1. Al substituting for Cu at the metastable form of the coincidence interface of Al-terminated θ-CuAl2(001) with N-terminated WC-type TaN(0001), one antisite atom per 1.08 nm², matched at 3:15 surface cells, rotated by 15°, TaN strained by 0.1% and -3.7%: r2SCAN meta-GGA (remark: not checked against measurements; an idealized interface, with no sites tried inside the TaN; the clean interface may be only metastable; a lower structure may exist) E$_{seg}$ at the most stable segregation site, relative to a substitutional site in bulk CuAl$_{2}$ (negative if bound) -0.90 eV
2. P substituting for Al at the (101)[010] symmetric tilt grain boundary in θ-CuAl2, one solute atom per 0.92 nm²: RPBE (remark: not checked against measurements; a lower structure of the clean boundary exists) E$_{seg}$ at the most stable segregation site, relative to a substitutional site in bulk CuAl$_{2}$ (negative if bound) -0.19 eV
3. Al substituting for Cu at the coincidence interface of Al-terminated θ-CuAl2(001) with Ti(0001), substituting on the most compressed Cu site, one antisite atom per 1.08 nm², matched at 3:15 surface cells, rotated by 15°, Ti strained by 0.1% and -3.6%: r2SCAN meta-GGA (remark: not checked against measurements; an idealized interface, with no sites tried inside the Ti; the partner has distorted; the host has moments that may be an artifact; the interface was relaxed in a higher electronic state; the antisite atom relaxes over 1 Å off that site) ΔE$_{seg}$ from a substitutional site in bulk CuAl$_{2}$ (negative = attractive) -0.60 eV
4. Cl substituting for Cu at the coincidence interface of Al-terminated θ-CuAl2(001) with O-terminated α-quartz SiO2(0001), most open Cu site, solute density 1/1.08 nm⁻², coincidence cell 3:5, twist 15°, ε(SiO$_{2}$) = 3.5%, -0.4%: r2SCAN meta-GGA (remark: not checked against measurements; an idealized interface, with no sites tried inside the SiO2; the partner has distorted; a lower structure may exist; the solute relaxes over 1 Å off that site) ΔE$_{seg}$ from a substitutional site in bulk CuAl$_{2}$ (negative = attractive) -3.33 eV
5. Cu substituting for Al at the coincidence interface of Al-terminated θ-CuAl2(001) with TiN(001), one antisite atom per 0.72 nm², 1:4 coincidence of surface cells, 0° rotation, TiN strained by 0.3% and 0.3%: RPBE (remark: not checked against measurements; an idealized interface, with no sites tried inside the TiN; the antisite atom relaxes over 1 Å off that site) E$_{seg}$ at the most stable segregation site, relative to a substitutional site in bulk CuAl$_{2}$ (negative if bound) -0.34 eV
6. Cu substituting for Al at the coincidence interface of Al-terminated θ-CuAl2(001) with two sheets of graphene, substituting on the most open Al site, one antisite atom per 1.08 nm², matched at 3:20 surface cells, rotated by 15°, graphene strained by 3.5% and -0.4%: r²SCAN+rVV10 (remark: not checked against measurements; an idealized interface, with no sites tried inside the graphene) ΔE$_{seg}$ from a substitutional site in bulk CuAl$_{2}$ (negative = attractive) -0.04 eV